According to HSE12s, the (11-20) surface of InAl3N2As2 (P3m1) (3.6 Å film) has a calculated bandgap energy of 2.8 eV. At the DFT-PBEsol level, the (110) facet of Rb₂Pt₃S₄ (Fmmm) (8.3-Å-thick slab) shows an E_surf of 0.9 J m-2.